Calculated properties

compound, space group, system, theory, density of states within about 0.2 eV of the Fermi energy [states/eV per atom]
La2AuZn, P4/mmm, "(110) surface, 8.0 Å film", DFT-PBE, 1.092
RuAl2N3, Pmmn, "(010) surface, 4.2 Å film", DFT-PBE, 0.383